(11-20) ordered Cs0.25Rb0.75Au surface [R-3m, rhombohedral], 11.5 Å film / PBEsol / conduction band minimum below the vacuum level 2.31 eV
Ca5Ga [P4/mmm], (110) surface, 10.6 Å film / PBEsol / mean NN distance 3.408 Å / vertical distance between the film's topmost and bottommost nuclei 8.171 Å / closest atom–atom distance 3.054 Å
GeSnSSe3 [P1, triclinic] / rev-vdW-DF2 (remark: doubtful: the gap is so narrow that the bands may be crossed or inverted) / calculated VBM–CBM gap 0.13 eV
TiCu2Al [P6_3/mmc, hexagonal] / PET-OMAD-S (machine-learned potential) (remark: without LO-TO splitting) / maximum zone-center phonon frequency (no LO-TO splitting) 350 cm^-1
Y6Au4AlGa [I4/mmm, tetragonal] / PBEsol / formation energy from the elements -0.76 eV/atom
InGa3Al2N6 [Pmm2, orthorhombic], O-for-N substitution (ON) (site 2 of 4), 1 in 12 / HSE06 / calculated largest gap near E_F 1.833 eV / calculated E_LUMO − E_HOMO 0.000 eV
Ti4Mo3 [Cm, monoclinic] / LDA / calculated VBM–CBM gap 0.00 eV
BaIn3Bi, (100) film, about 7 Å thick, with Ga for the outermost In / HSE06 / N(E) within ~0.2 eV of E_F 0.363 states/eV per atom
Fe6AlGe [P-6m2], neutral Al-on-Fe antisite (site 2 of 2), 24-atom cell / HSE06 / N(E) within ~0.4 eV of E_F 0.331 states/eV per atom / DOS spin polarization near E_F -25.96 % / net μ_spin per cell 46.49 μ_B / highest spin moment of any atom 2.976 μ_B
In2GaAlSe6 [C2/c] / HSE06 / calculated minimum direct energy gap 1.466 eV
CaCuO2 [Cmmm], (110) surface, 8.1 Å film / PBEsol / N(E) within ~0.2 eV of E_F 0.967 states/eV per atom
Mg2ZnSb2 [P3m1, trigonal], Ga-for-Zn substitution (GaZn), 1 in 9 / HSE06 / substitutional energy 0.47 eV
CrMnAs [P4/nmm, tetragonal], Ti-for-Mn substitution (TiMn), 1 in 8 / HSEsol / N(E) within ~0.4 eV of E_F 0.134 states/eV per atom / DOS spin polarization near E_F -34.49 % / net μ_spin per cell 2.912 μ_B / highest spin moment of any atom 4.364 μ_B
CrPd2Au [P4/mmm, tetragonal], Li-for-Au substitution (LiAu), 1 in 8 / PBEsol+DMFT / max. long-lived d moment (PM state) 4.325 μ_B / largest equal-time local magnetic moment of any d shell 4.414 μ_B
manganese distannide (MnSn2) [I4/mcm, tetragonal], Ru-for-Mn substitution (RuMn), 25% Ru / LDA / N(E) within ~0.4 eV of E_F 0.585 states/eV per atom / DOS spin polarization near E_F -23.31 % / net μ_spin per cell 6.87 μ_B / highest spin moment of any atom 2.885 μ_B
Ca2Pt3Zn [R-3m, rhombohedral], neutral vacancy on the Zn sublattice (VZn), 24-atom cell / r2SCAN / average outward displacement of the defect's nearest neighbors 0.024 Å / largest host-atom relaxation distance 0.074 Å